Computed values

crystal  system  theory  remark  result
α-cristobalite SiO2(101) with 4.9 Si-H groups per nm²  O atom (in HO2; bonded to H and O) of reacted O2 (turned into HO2 (with H from the slab, on Si)), 0.61 nm⁻² coverage  r²SCAN ΔSCF on r²SCAN+rVV10 geometries  its lab check passed, but had no case like this; other products may be lower; less sure, as electrons probably drifted into a level that the hole pulls down  E_B(O 1s) (adsorbate-free surface E_vac = 0, calibrated to one experimental line) 539.75 eV; O 1s core-level shift with respect to the substrate line 2.02 eV; O 1s core-level shift from the substrate line (final-state part only) 0.24 eV
monoclinic HfO2(001) hydroxylated to 7.6 bridged OH groups/nm²  O atom (bonded to N, and to Hf of the surface) of intact adsorbed N2O, 0.95 nm⁻² coverage  PBEsol ΔSCF on r²SCAN+rVV10 geometries  its lab check passed, but had no case like this; less sure, as electrons probably drifted into a level that the hole pulls down  E_B(O 1s) (adsorbate-free surface E_vac = 0, calibrated to one experimental line) 540.87 eV; O 1s core-level shift with respect to the substrate line 5.46 eV
monoclinic ZrO2(001) hydroxylated to 7.5 bridged OH groups/nm²  surface O atom (bonded to H and 2 Zr; donating an H bond to O; 0.2 Å below the adsorbate-free surface's top heavy atom) beside the adsorbed product of the step O-HfCl3* + H2O → O-HfCl2(OH)* + HCl (earlier: HfCl4 binds at O-H and loses Cl as HCl), 0.93 nm⁻² coverage  PBEsol ΔSCF on r²SCAN+rVV10 geometries  its lab check passed, but had no case like this; the product may have lower forms  E_B(O 1s) (adsorbate-free surface E_vac = 0, calibrated to one experimental line) 536.09 eV; O 1s core-level shift with respect to the substrate line 0.95 eV
clean (10-10) surface of wurtzite ZnO  O atom (in C4H10AlO; bonded to C and Al, and to Zn of the surface) of the adsorbed product of the step AlMe2(OiPr) → AlMe(OiPr)* + Me*, 0.75 nm⁻² coverage  PBEsol ΔSCF on r²SCAN+rVV10 geometries  its lab check passed, but had no case like this; the product may have lower forms  E_B(O 1s) (adsorbate-free surface E_vac = 0, calibrated to one experimental line) 536.95 eV; O 1s core-level shift with respect to the substrate line 1.34 eV
(0001) face of hexagonal-phase La2O3 after hydroxylation, with OH at an areal density of 10.0 nm⁻²  surface O atom (bonded to H and La, and to Ta of the adsorbate; donating an H bond to O; 0.3 Å above the adsorbate-free surface's top heavy atom) beside the adsorbed product of the step O-Ta(NMe2)4* + H2O → O-Ta(NMe2)3(OH)* + HNMe2 (earlier: Ta(NMe2)5 binds at O-H and loses NMe2 as HNMe2), 0.83 nm⁻² coverage  r²SCAN ΔSCF on r²SCAN+rVV10 geometries  its lab check passed, but had no case like this; one of several forms of this termination; the surface is metastable, as it has a lower form; the product may have lower forms; a little less sure, as it converged slowly  E_B(O 1s) (adsorbate-free surface E_vac = 0, calibrated to one experimental line) 534.31 eV
a-InGaZnO4 (6.9 OH/nm²)  O atom (in C4H13N2OTi; bonded to H and Ti; donating an H bond to O) of the adsorbed product of the step O-Ti(NMe2)3* + H2O → O-Ti(NMe2)2(OH)* + HNMe2 (earlier: Ti(NMe2)4 binds at O-H and loses NMe2 as HNMe2), 0.86 nm⁻² coverage  HSE06 ΔSCF on r²SCAN+rVV10 geometries  its lab check passed, but had no case like this; one small patch, and a learned potential made the glass; the surface is metastable, as it has a lower form; the product may have lower forms  E_B(O 1s) (adsorbate-free surface E_vac = 0, calibrated to one experimental line) 535.46 eV; O 1s core-level shift with respect to the substrate line 0.93 eV
(0001) face of alpha-phase Al2O3, hydroxylated to 5.1 terminally bound and 5.1 bridge-bonded OH per nm²  surface O atom (bonded to 2 H and Al; donating an H bond to O; 0.3 Å below the adsorbate-free surface's top heavy atom) beside intact adsorbed EtOH, 0.73 nm⁻² coverage  r²SCAN ΔSCF on r²SCAN+rVV10 geometries  a bond of the surface opens  E_B(O 1s) (adsorbate-free surface E_vac = 0, calibrated to one experimental line) 539.80 eV; O 1s core-level shift with respect to the substrate line 3.28 eV; initial-state contribution to the substrate-referenced oxygen 1s binding-energy shift 2.14 eV; O 1s core-level shift from the substrate line (final-state part only) 1.14 eV